{"formula": "AgAl3As2Se2", "sg": "P-4m2", "case": "point defect I_Se, 25% I", "xc": "r²SCAN+rVV10", "calculated maximum gap around the Fermi energy [eV]": 0.348, "calculated ε(lowest unoccupied) − ε(highest occupied) [eV]": 0.000}
{"formula": "zinc tin antimonide", "sg": "I-42d", "case": "point defect Si_Sn, 1 in 8", "xc": "hybrid DFT (HSE06)", "calculated maximum gap around the Fermi energy [eV]": 0.518, "calculated ε(lowest unoccupied) − ε(highest occupied) [eV]": 0.518, "lab value": "undoped ZnSnSb2 (chalcopyrite, I-42d): band gap 0.4 eV (298 K)"}
{"formula": "ordered Mg0.4Zn0.6S", "sg": "I-4m2", "case": "neutral point defect V_S (site 1 of 3), 50-atom cell", "xc": "DFT-PBEsol", "calculated maximum gap around the Fermi energy [eV]": 2.138, "calculated ε(lowest unoccupied) − ε(highest occupied) [eV]": 2.138}
{"formula": "indium niobate", "sg": "P2/c", "case": "point defect Ge_Nb, 1 in 4", "xc": "r²SCAN0", "calculated maximum gap around the Fermi energy [eV]": 3.622, "calculated ε(lowest unoccupied) − ε(highest occupied) [eV]": 1.418, "net spin magnetic moment per cell [Bohr magnetons]": 1, "maximum spin magnetic moment on a single atom [Bohr magnetons]": 0.395}
{"formula": "In2Ga3PAs4", "sg": "Cm", "case": "neutral As vacancy (site 1 of 4), 30-atom cell", "xc": "DFT (r2SCAN)", "calculated maximum gap around the Fermi energy [eV]": 0.441, "calculated ε(lowest unoccupied) − ε(highest occupied) [eV]": 0.000}
{"formula": "Li9NS3", "sg": "Pm-3m", "case": "neutral N-on-S antisite, 52-atom cell", "xc": "WC", "calculated maximum gap around the Fermi energy [eV]": 1.994, "calculated ε(lowest unoccupied) − ε(highest occupied) [eV]": 0.030}
{"formula": "ordered In0.2Al0.8P0.4As0.6", "sg": "I-4m2", "case": "point defect Zn_In, 1 in 5", "xc": "hybrid DFT (HSE06)", "calculated maximum gap around the Fermi energy [eV]": 1.702, "calculated ε(lowest unoccupied) − ε(highest occupied) [eV]": 0.000, "net spin magnetic moment per cell [Bohr magnetons]": 1, "maximum spin magnetic moment on a single atom [Bohr magnetons]": 0.071}
{"formula": "orthorhombic cadmium orthostannate", "case": "neutral point defect V_Sn, 28-atom cell", "xc": "r²SCANh", "remark": "doubtful", "calculated maximum gap around the Fermi energy [eV]": 0.612, "calculated ε(lowest unoccupied) − ε(highest occupied) [eV]": 0.612}